At the VASP (PBEsol) level, Si with 7×10¹⁴ cm⁻³ Sb at −0.025% strain (remark: the next with an even envelope) shows a next-level splitting of 6.54 meV.